{"compound": "lone Au ad-atom on Rh(100)", "method": "r2SCAN+rVV10", "remark": "the program warned about an electronic state", "distance to the nearest Rh atom (at the easiest hop's saddle) [Å]": 2.57, "height above the clean surface's outermost atom (at the easiest hop's saddle) [Å]": 2.15, "Bader charge (at the easiest hop's saddle) [e]": -0.20, "magnitude of its Hirshfeld spin moment (at the easiest hop's saddle) [μB]": 0.00}